Simulation summary

crystal & case & functional & remark & ⁷⁵As NQCC [MHz] & spin density integrated over the atom's Voronoi cell [electrons] \\
\hline
gallium(III) arsenide & magnesium–hydrogen complex (Mg(Ga)–H(i)), charge -1, spin 1/2, about Cs symmetry, nucleus: As with 3 Ga at 2.41 to 2.42 Å, 1 H at 2.55 Å and 1 Mg at 2.55 Å, 2.55 Å from the atom with the most spin & DD-PBE0 on HSE06 geometries & this charge is never the stable one; not fully relaxed & -95.3 & 0.016 \\